cubic TiC (100) on top of tetragonal MgF2 (100)
functional: r2SCAN+rVV10
remark: this method failed a lab check: work of separation
separation work: 0.870 J/m^2